Simulation summary

formula	space group	case	method	remark	result
wurtzite GaN	P63mc	Fe on Ga's site next to Li on Ga's site, charge 0, spin 5/2, about C1 symmetry, nucleus: N with 1 Fe at 1.85 Å, 2 Ga at 1.95 to 1.96 Å and 1 Li at 2.15 Å, 1.85 Å from the atom with the most spin	DD-PBE0 on HSE06 geometries	the ground state is unsure; may be spin-contaminated	¹⁴N isotropic hyperfine coupling constant 2.71 MHz; dipolar hyperfine coupling T of ¹⁴N (A∥ = A_iso + 2T) -4.16 MHz; quadrupolar coupling constant C_Q for nitrogen-14 3.07 MHz; N↑ − N↓ in the atom's Voronoi cell -0.184 electrons
h-boron nitride	P6₃/mmc	Be–Be defect pair (BeB–BeB), at the measured lattice, charge -1, spin 1/2, about C2 symmetry, nucleus: N with 2 B at 1.41 Å and 1 Be at 1.56 Å, 2.59 Å from the atom with the most spin, mean of 2 alike	PBEsol on HSE06 geometries	-	¹⁴N isotropic hyperfine coupling constant 6.34 MHz; dipolar hyperfine coupling T of ¹⁴N (A∥ = A_iso + 2T) 4.05 MHz; quadrupolar coupling constant C_Q for nitrogen-14 -1.78 MHz; N↑ − N↓ in the atom's Voronoi cell 0.072 electrons
aluminum nitride	-	Hf–Y defect pair (HfAl–YAl), charge -1, spin 1, about Cs symmetry, nucleus: N with 3 Al at 1.86 to 1.88 Å, 1 Hf at 2.12 Å and 1 Y at 2.97 Å, 2.12 Å from the atom with the most spin	DD-PBE0 on HSE06 geometries	-	¹⁴N isotropic hyperfine coupling constant 4.30 MHz; dipolar hyperfine coupling T of ¹⁴N (A∥ = A_iso + 2T) -0.88 MHz; quadrupolar coupling constant C_Q for nitrogen-14 -0.94 MHz; N↑ − N↓ in the atom's Voronoi cell 0.102 electrons
β-silicon nitride	P6₃/m	Si–Ti defect pair (SiN–TiSi), charge +3, spin 1, on the N site with 3 Si at a mean 1.74 Å, about Cs symmetry, nucleus: N with 3 Si at 1.74 to 1.78 Å and 1 Ti at 2.59 Å, 2.59 Å from the atom with the most spin, mean of 2 alike	r2SCAN on HSE06 geometries	in a test radical the isotropic part was over 25% off the all-electron value	¹⁴N isotropic hyperfine coupling constant 3.25 MHz; dipolar hyperfine coupling T of ¹⁴N (A∥ = A_iso + 2T) 0.41 MHz
HfO2	Pca21	N on O's site next to Si on Hf's site, charge 0, spin 1/2, on the O site with 3 Hf at a mean 2.10 Å, about C1 symmetry, nucleus: N with 1 Si at 1.83 Å and 2 Hf at 2.24 to 2.29 Å, part of the defect and with the most spin	DD-PBE0 on HSE06 geometries	this charge is never the stable one; the electron may be partly the host's own	¹⁴N isotropic hyperfine coupling constant 24.8 MHz; dipolar hyperfine coupling T of ¹⁴N (A∥ = A_iso + 2T) 38.5 MHz; quadrupolar coupling constant C_Q for nitrogen-14 4.88 MHz; N↑ − N↓ in the atom's Voronoi cell 0.841 electrons
disilicon dinitride oxide	Cmc2₁	N–O defect pair (NO–ON), charge -1, spin 1/2, about C1 symmetry, nucleus: N with 3 Si at 1.73 to 1.74 Å, 2.69 Å from the atom with the most spin	PBEsol on HSE06 geometries	this charge is never the stable one	¹⁴N isotropic hyperfine coupling constant 8.34 MHz; dipolar hyperfine coupling T of ¹⁴N (A∥ = A_iso + 2T) 2.47 MHz; quadrupolar coupling constant C_Q for nitrogen-14 -1.85 MHz; N↑ − N↓ in the atom's Voronoi cell 0.060 electrons